a (010)-oriented cementite-type Pd3P surface (3.7 Å thin film) was studied in PBEsol, where its DOS near E_F (about ±0.2 eV) equals 0.771 states/eV per atom. Within optB88-vdW, a two-dimensional (2D) nanosheet of NbSe2 in P63/mmc (layer count 1) is found to have a DOS near E_F (about ±0.2 eV) of 0.905 states/eV per atom. YLu in R-3m was studied in PBE, where its DOS near E_F (about ±0.2 eV) equals 1.409 states/eV per atom. Within PBE, a (11-20)-oriented NiFeMn surface in P3m1 (3.7 Å thin film) (remark: doubtful) is found to have a DOS near E_F (about ±0.2 eV) of 1.720 states/eV per atom. a (010)-oriented Mo2Ta3 surface in Fmmm (4.6 Å thin film) was studied in r2SCAN+rVV10, where its DOS near E_F (about ±0.2 eV) equals 1.220 states/eV per atom. Within PBE, the (110) surface of CoNiSi2 in Pmm2 (8.6 Å film) is found to have a DOS near E_F (about ±0.2 eV) of 0.560 states/eV per atom and a largest local spin magnetic moment μ_spin of 0.002 Bohr magnetons. AuZr2 in I4/mmm was studied in WC (remark: doubtful), where its DOS near E_F (about ±0.2 eV) equals 0.531 states/eV per atom. Ni2GeSi in P21/m was studied in PW91, where its DOS near E_F (about ±0.2 eV) equals 0.287 states/eV per atom. Within PBEsol, a (10-10)-oriented Al2Ni surface in P-3m1 (12.0 Å thin film) (remark: doubtful) is found to have a DOS near E_F (about ±0.2 eV) of 0.426 states/eV per atom. D1a Ni4Mo was studied in PBEsol, where its DOS near E_F (about ±0.2 eV) equals 1.070 states/eV per atom. Within LDA, GeSi3C3Sn in P3m1 is found to have a DOS near E_F (about ±0.2 eV) of 0.138 states/eV per atom, a G_VRH of 68.01 GPa, a Hill Young's modulus E_H of 176.4 GPa, an elastic constant C11 of 229.6 GPa, an elastic constant C12 of 87.84 GPa and an elastic constant C13 of 89.42 GPa. Within PBE, a (10-10)-oriented NbTa2C3 surface in P-3m1 (13.7 Å thin film) is found to have a DOS near E_F (about ±0.2 eV) of 0.309 states/eV per atom. Within r2SCAN, TiWO4 in I-4m2 is found to have a DOS near E_F (about ±0.2 eV) of 0.278 states/eV per atom. Within PBE, the (10-10) surface of Zr2TiN3 in P-3m1 (8.2 Å film) is found to have a DOS near E_F (about ±0.2 eV) of 0.542 states/eV per atom. Within r2SCAN+D3(BJ), a two-dimensional (2D) nanosheet of VSe2 in P-3m1 (layer count 1) is found to have a DOS near E_F (about ±0.2 eV) of 0.816 states/eV per atom. a (010)-oriented MoTiSi2 surface in P21/m (6.0 Å thin film) was studied in PBE, where its DOS near E_F (about ±0.2 eV) equals 0.785 states/eV per atom. Within PBEsol, a (101)-oriented tetragonal Fe2BaAs2 surface (7.5 Å thin film) (remark: doubtful) is found to have a DOS near E_F (about ±0.2 eV) of 1.056 states/eV per atom. Within PW91, B2 AgSc is found to have a DOS near E_F (about ±0.2 eV) of 0.831 states/eV per atom and a mean Fermi speed of 4.399 10⁵ m/s. a (100)-oriented AuCoSi2 surface in Pmn21 (7.0 Å thin film) was studied in PBE, where its DOS near E_F (about ±0.2 eV) equals 0.575 states/eV per atom. Within r2SCAN+D3(BJ), TiOCl in Pmmn is found to have a DOS near E_F (about ±0.2 eV) of 0.518 states/eV per atom. A two-dimensional (2D) nanosheet of Hf2SSe2Te in Cm (layer count 1) was studied in PBE+D3(BJ) (remark: doubtful: differences from other cells or methods may come from unequal k-meshes, smearings or other settings), where its DOS near E_F (about ±0.2 eV) equals 0.100 states/eV per atom. Within PW91, a (10-10)-oriented AgLi surface in P63/mmc (10.2 Å thin film) is found to have a DOS near E_F (about ±0.2 eV) of 0.351 states/eV per atom. A (10-10)-oriented slab of GaTi2 (thickness ≈ 8 Å, Ag substituted for the outermost Ga) was studied in r2SCAN, where its DOS near E_F (about ±0.2 eV) equals 1.306 states/eV per atom. Al2NiRu in P4/mmm was studied in PBE, where its DOS near E_F (about ±0.2 eV) equals 0.359 states/eV per atom and its mean Fermi speed equals 5.221 10⁵ m/s.